DFT results

r2SCAN run on Ga4AlPAs4 (R3m), under biaxial strain of -1.5% in the (0001) plane (remark: without LO-TO splitting) finished: highest zone-center phonon frequency = 441 cm⁻¹
MACE-MPA-0 (machine-learned potential) run on CsKSeS (P3m1) finished: elastic constant C44 = 7.93 GPa, Poisson's ratio (Hill average) = 0.260, longitudinal speed of sound in a polycrystal = 2.830 km/s, transverse speed of sound in a polycrystal = 1.613 km/s, elastic Debye temperature = 157.3 K
DD-RSH-CAM run on MgCaO2 (R-3m) finished: calculated band gap = 7.77 eV
LDA run on rock-salt yttrium monoselenide (Fm-3m) finished: density of states within about 0.4 eV of the Fermi level = 0.433 states/eV per atom